Computed values

We ran DFT-PBEsol on NaAcSbH in P-6m2, hexagonal (+2% uniaxial deformation along [0001], cell otherwise fixed) and found that its softest optical mode frequency at q = 0 (negative if unstable) is 60.42 1/cm.

When WCu3 in Pm-3m, cubic is calculated with N12 (remark: doubtful), the softest optical mode frequency at q = 0 (negative if unstable) is 103.2 1/cm.

When YCuOS in R-3m, rhombohedral is calculated with DFT-r2SCAN, the softest optical mode frequency at q = 0 (negative if unstable) is 81.70 1/cm.

We ran PET-MAD-S 1.6 (machine-learned potential) on Ga2InAsSb2 in Imm2, orthorhombic (+4.5% uniaxial deformation along [001], cell otherwise fixed) and found that its softest optical mode frequency at q = 0 (negative if unstable) is 52.34 1/cm.

When Al2PAs in P3m1 (+2.4% biaxial strain in the (0001) plane) is calculated with PET-OMAD-S (machine-learned potential), the softest optical mode frequency at q = 0 (negative if unstable) is 82.77 1/cm, the average κ_L at room temperature is 39.56 W/m-K, the phonon thermal conductivity perpendicular to the c-axis at room temperature is 44.08 W/m-K, the c-axis lattice thermal conductivity at room temperature is 30.52 W/m-K and the average κ_L at room temperature (isotopically pure) is 39.56 W/m-K.

When Ag3CuCl4 in I-42m, tetragonal (biaxially strained by +3.6% in the (100) plane) is calculated with MACE-MPA-0 (machine-learned potential), the softest optical mode frequency at q = 0 (negative if unstable) is 29.43 1/cm.

When MgNiP in P-6m2 is calculated with GAM, the softest optical mode frequency at q = 0 (negative if unstable) is 212.0 1/cm.

When MgAuPd2 in P4/mmm, tetragonal is calculated with DFT-PBEsol, the softest optical mode frequency at q = 0 (negative if unstable) is 111.4 1/cm.